DFT results

At the r2SCAN meta-GGA level, a (010)-oriented beta-ZrSi surface (remark: on (010), next to Si and Zr, at a higher saddle than the lowest, with the bond at 1.51 Å) shows a transition-state energy ETS for dissociative adsorption of N2 (r²SCAN) of 0.05 eV.
At the r2SCAN meta-GGA level, a (211)-oriented TaWB2 surface (space group C2/m) (remark: on (211), next to Ta and W, at a higher saddle than the lowest, with the bond at 1.22 Å) shows a transition-state energy ETS for dissociative adsorption of N2 (r²SCAN) of 0.62 eV.
At the r2SCAN meta-GGA level, a (100)-oriented Sr5In surface (space group P2_1/c) (remark: on (100), next to In and Sr) shows a transition-state energy ETS for dissociative adsorption of N2 (r²SCAN) of -0.19 eV.
According to r2SCAN meta-GGA, a (01-15)-oriented La2Ni2Se surface (space group R-3m) (remark: on (01−15), next to La and Ni, at a higher saddle than the lowest, with the bond at 1.27 Å) has a transition-state energy ETS for dissociative adsorption of N2 (r²SCAN) of 0.05 eV.
According to r2SCAN meta-GGA, a (111)-oriented Zr4Ge3Si surface (space group Pmm2) (remark: on the Zr2GeSi side of (111), next to Si and Zr, at a higher saddle than the lowest, with the bond at 1.83 Å) has a transition-state energy ETS for dissociative adsorption of N2 (r²SCAN) of 0.49 eV.
At the r2SCAN meta-GGA level, the (101) surface of SrLaNiSn (space group Pnma) (remark: on (101), next to La and Sr, at a higher saddle than the lowest, with the bond at 1.18 Å) shows a transition-state energy ETS for dissociative adsorption of N2 (r²SCAN) of -0.62 eV.